Simulation summary

Formula  Space group  System  Theory  Peak n-type ZT at 600 K with the lattice thermal conductivity scaled from 300 K
MgCd2ZnSb4  Pc  temperature: 300  derived from AMSET without the carriers' screening of phonons (r2SCAN's bands fitted to HSE06's, with spin-orbit coupling), and from the phonons' Boltzmann equation (r2SCAN)  2.22
As2Ba2GeP2  No. 24  temperature: 300  derived from AMSET without the carriers' screening of phonons (r2SCAN's bands fitted to HSE06's, with spin-orbit coupling), and from the phonons' Boltzmann equation (r2SCAN)  0.77